Simulation summary

[HSE] CdZn4Te4Se (Imm2), Se 3d5/2 level: binding energy from the valence band top = 52.91 eV
[HSE] Ge2SeS (P2_1/m), Se 3d5/2 level: binding energy from the valence band top = 53.08 eV